Computed values

compound & space group & case & functional & remark & result \\
\hline
dissociation step Mo(HBr)(NH$_2$)(ad) → Mo(NH$_2$)(ad) + HBr(ad) on β-Mo$_2$N(001) with mixed Mo/N termination & - & - & optB88-vdW//rev-vdW-DF2 & this method puts whole depositions too far uphill & ΔE of reaction with adsorbates at infinite separation 0.19 eV \\
Ru(0001) (clean surface) & - & ordered monolayer of the carboxylic acid C13H10O2 (R-COOH → RCOO* + ½ H2, R = biphenyl-4-yl), 3.17 molecules/nm², 1 per cell & rev-vdW-DF2 & this kind of calculation missed its lab check; such changes were mostly too negative & Φ$_{coated}$ − Φ$_{uncoated}$ -1.50 eV \\
amorphous In-Ga-Zn oxide (In:Ga:Zn = 1:4:1) & - & O atom (neighbours Ga at 1.83 Å (which has 4 O), Zn at 1.95 Å (4 O), Ga at 1.96 Å (3 O); 2.96 Å from the defect) at an O vacancy holding one H (charge -1; as H on metal; the missing O was bonded to 1 In and 2 Ga; nearest metals Ga at 1.5 Å, In at 1.6 Å, Ga at 2.3 Å, Ga at 3.3 Å and Zn at 3.6 Å) & LAK ΔSCF on r²SCAN geometries & not checked against measurements; a learned potential made the glass; metals trap two of the electrons, and in HSE06 such forms are almost never as stable as charge +1; without the cell's charged background, about 0.2 eV higher per unit of positive charge & O 1s BE shift vs. mean O BE of the defect-free film 0.27 eV \\
InGaZnO$_4$ in the amorphous phase & - & In atom (bonded to 6 O; 2.83 Å from the defect) at interstitial H (charge -1; as a hydroxyl; nearest metals Ga at 2.4 Å, Zn at 2.6 Å, In at 2.8 Å, Ga at 3.1 Å and Zn at 3.3 Å) & r2SCAN & not checked against measurements; a learned potential made the glass; metals trap two of the electrons, and in HSE06 such forms are almost never as stable as charge +1; includes a lasting rearrangement of the glass; without the cell's charged background, about 0.2 eV higher per unit of positive charge; with the core hole its sign may differ & In 1s BE shift (initial state only) vs. mean In BE of the defect-free film 0.10 eV; initial-state chemical shift of the In 1s XPS binding energy from the same atom's defect-free value -0.06 eV \\
amorphous In-Ga-Zn oxide (In:Ga:Zn = 3:1:1) & - & O atom (neighbours In at 2.05 Å (which has 6 O), In at 2.07 Å (5 O), In at 2.09 Å (6 O)), defect-free, quenched sample 2, 1 eV broadening, energy scale calibrated to ZnO's measured peak & r²SCAN with a full core hole & not checked against measurements; a learned potential made the glass & O K-edge XANES peak height (absolute cross section, peak 1 of 3) 0.99 Mb; O K-edge XAS peak cross-section (peak 2 of 3) 0.66 Mb; O K-edge XANES peak cross-section (peak 3 of 3) 0.88 Mb \\
gas-phase reaction Si(CH3)2(N(CH3)2)2 + HOSiH2OSiH2OH → Si(CH3)2(N(CH3)2)(OSiH2OSiH2OH) + HN(CH3)2 & - & path: proton relay through the neighboring OH; second reactant: a molecular model of a pair of neighbouring silanols; surface modeled: silica & transition-state theory with Eckart tunneling on ωB97M-V//ωB97X-D3(BJ) & not checked against measurements; the direct proton transfer may be lower; a far lower saddle may exist & base-10 logarithm of the limiting high-pressure rate constant k$_∞$ in cm³ molecule⁻¹ s⁻¹ at 100 °C -29.2; base-10 logarithm of the limiting high-pressure rate constant k$_∞$ in cm³ molecule⁻¹ s⁻¹ at 200 °C -27.1; base-10 logarithm of the limiting high-pressure rate constant k$_∞$ in cm³ molecule⁻¹ s⁻¹ at 300 °C -25.7; base-10 logarithm of the limiting high-pressure rate constant k$_∞$ in cm³ molecule⁻¹ s⁻¹ at 400 °C -24.7 \\
decomposition of surface-bound CCHCH$_2$CCCH$_2$CH$_2$CHO to surface-bound CCHCH$_2$CCCH$_2$CH$_2$CO and hydrogen adatom on Ir(211) & - & - & harmonic transition-state theory on RPBE//rev-vdW-DF2 & - & log10 of the forward rate coefficient in s⁻¹ at 200 °C 9.2; log10 of the forward rate coefficient in s⁻¹ at 300 °C 9.9; log10 of the forward rate coefficient in s⁻¹ at 400 °C 10.4; log10 of the backward rate constant in site⁻¹ s⁻¹ at 300 °C and unit coverages 1.1 \\
Se + Ru system (two neutral atoms in free space) & - & pair energy minus the sum of the isolated-atom energies, lowest state found & scalar-relativistic MP2 & not checked against measurements & E$_{int}$ at R = 0.45 Å 3146.5 eV; E$_{int}$ at R = 0.5 Å 2243.2 eV; E$_{int}$ at R = 0.6 Å 1196.4 eV; E$_{int}$ at R = 0.7 Å 696.5 eV; E$_{int}$ at R = 0.8 Å 429.2 eV; E$_{int}$ at R = 0.9 Å 270.2 eV \\
copper dialuminide & I4/mcm & Ir on the Cu site & r2SCAN & not checked against measurements & E$_f$ − E$_f$,min for Ir sites, Cu-rich limit bounded by zero native defect formation energy 0.00 eV; E$_f$ − E$_f$,min for Ir sites, Al-rich limit bounded by zero native defect formation energy 0.00 eV; relative formation energy of Ir (most stable site = 0) at chemical potentials midway between the two limits 0.00 eV \\
decomposition of surface-bound SiH$_4$ to surface-bound SiH$_3$ and H on Mo(110) with 2.9 coadsorbed (CH$_3$)$_3$CN per nm² & - & slab area 1.75 × 10⁻¹⁴ cm² per cell & rev-vdW-DF2 & - & d(Si–H) at the transition state for the bond being cleaved 1.98 Å; transition-state imaginary-mode wavenumber with immobile slab atoms, sign dropped 357 1/cm; q$_{Bader}$(ads) at the TS -0.78 e; change in forward activation energy on including zero-point energy -0.05 eV \\
hydroxylated α-cristobalite SiO$_2$(101) (single silanols, 4.9 OH/nm²) & - & W atom (in C10H24N3W; bonded to 3 N, and to O of the surface) of the adsorbed product of the step O-H* + W(NtBu)2(NMe2)2 → O-W(NtBu)2(NMe2)* + HNMe2, at a coverage of 0.61/nm² & r²SCAN+rVV10 & the product may have lower forms & minimum W–N bond length 1.75 Å; longest W-N bond distance 1.94 Å; W–O bond length to the surface 1.91 Å; z − z(top heavy atom of the adsorbate-free surface) 1.5 Å \\
non-crystalline In–Ga–Zn oxide with [In]:[Ga]:[Zn] = 1:1:2 & - & O atom (bonded to 2 In and 2 Zn at 2.01 to 2.37 Å), defect-free, melt-quenched sample 2 & r2SCAN & such values missed their lab check; a learned potential made the glass & electric quadrupole coupling constant C_Q of the O-17 nucleus -2.80 MHz; asymmetry parameter of the nuclear quadrupole interaction 0.58 \\